DFT (r2SCAN) gives Au4PbP10 in #160 a calculated minimum vertical band gap in the presence of SOC of 1.01 eV. r²SCAN+rVV10 gives Cs2PdAuBr6 in #139 an electric field gradient V_zz at Cs of 0.67 ×10²¹ V/m², an EFG asymmetry parameter η at the Cs site of 0.00, a magnitude of e²qQ/h at the Cs site of 0.055 MHz and a highest NQR transition frequency for Cs of 0.012 MHz.